Simulation summary

Formula; Case; Method; Magnetic moment within the SiH3's atomic spheres (at 12.38 fs) [μB]; Magnetic moment within the SiH3's atomic spheres (at 22.9 fs) [μB]; Magnetic moment within the SiH3's atomic spheres (at 38.3 fs) [μB]; Magnetic moment within the SiH3's atomic spheres (at 60.3 fs) [μB]; Magnetic moment within the SiH3's atomic spheres (at 93.3 fs) [μB]
initially bare Si(111), with adatoms and rest atoms (2×2), then modified (added H: 15.6 per nm²); recoil ejection of SiH3 from the surface, kick along the outward normal to the group SiH3 as a whole, which has 1 Si-Si bond to the surface and whose Si lies 0.73 Å below the highest atom, 1.54 nm² cell at 0 K, one trajectory after a recoil of 3.928 eV; r2SCAN molecular dynamics; 0.00; 0.00; 0.00; 0.22; 0.28